HSE12 run on CuMn2As2O8 in P-1, No. 2, (001) slab, 18.5 Å thick layer finished: net magnetization = 0.85 μB per atom
HISS run on SnV2HfS8 in Pm, No. 6 finished: net magnetization = 0.17 μB per atom
DFT (r2SCAN) run on Ti10Mn8FeRu in I4/mmm (remark: doubtful) finished: net magnetization = 0.34 μB per atom
DFT (LDA) run on Al2Fe8Si in C2/m, No. 12, (100) slab, 5.0 Å thick layer finished: net magnetization = 1.61 μB per atom
DFT (LDA) run on CuPdBr6 in C2/m, No. 12 finished: net magnetization = 0.00 μB per atom
SCAN run on Ca2MnBr6 in C2/m finished: net magnetization = 0.56 μB per atom
HISS run on PdNiCu2 in R-3m, (10-10) surface, 6.0 Å film finished: net magnetization = 0.27 μB per atom
HSE12s run on Ni5Pd2Fe in I4/mmm, No. 139, (100) slab, 9.1 Å thick layer finished: net magnetization = 1.08 μB per atom
DFT (PBEsol) run on Al2CuCo2 in I4/mmm, No. 139, (110) slab, 6.0 Å thick layer finished: net magnetization = 0.46 μB per atom
r²SCAN+D3(BJ) run on VTi4N4 in I4/m, No. 87, (001) slab, 6.3 Å thick layer finished: net magnetization = 0.13 μB per atom
hybrid DFT (HSE06) run on ZnCoHfSc in P4mm, No. 99, (110) slab, 4.5 Å thick layer finished: net magnetization = 0.01 μB per atom
r²SCAN+rVV10 run on MnTa2F12 in P-1 finished: net magnetization = 0.33 μB per atom
WC run on Fe4Mn in R-3m, No. 166, (0001) slab, 8.0 Å thick layer finished: net magnetization = 2.01 μB per atom
DFT (r2SCAN) run on AmP in Fm-3m, No. 225, (110) slab, 11.9 Å thick layer finished: net magnetization = 3.00 μB per atom
DFT (LDA) run on FeMn in R-3m, No. 166 finished: net magnetization = 1.43 μB per atom
LDA+SOC run on Fe3Si4 in C2/m finished: net magnetization = 0.31 μB per atom